Computed values

Within r2SCAN, AgFeCr4Se8 in F-43m is found to have a net moment of 0.5 μB/atom. Sc2Mg2Ag2CdTl in P-4m2 was studied in r2SCAN, where its permittivity at 633 nm (ε1) equals -2.2 and its permittivity at 633 nm (ε2) equals 10. LiGaF4 in Cmmm was studied in r2SCAN, where its hole mass (along a) equals 3.1 m_e, its hole mass (along c) equals 4.2 m_e and its hole mass (along b) equals 5.2 m_e. La2Pd3AlSn4 in P-4m2 was studied in r2SCAN, where its mean interband ε2 from 800 to 2500 nm equals 23. La5CS4 in I4/m was studied in r2SCAN, where its energy of formation equals -2.0 eV/atom. K3PbMg2Cl9 in P-3m1 was studied in r2SCAN+rVV10 shifted to the HSE06 gap, where its refractive index at 589 nm (across c) equals 1.74 and its refractive index at 589 nm (along c) equals 1.78. BaCoGa3 in Pm-3m was studied in r2SCAN, where its mean Bader charge (Ba) equals 1.00 e, its mean Bader charge (Co) equals -0.59 e and its mean Bader charge (Ga) equals -0.14 e. Ti2S in Pnma was studied in HSE06, where its calculated band gap equals 0.0 eV. Experiment gives Ti2S (Pnnm) a band gap of 0 eV (metallic, no gap).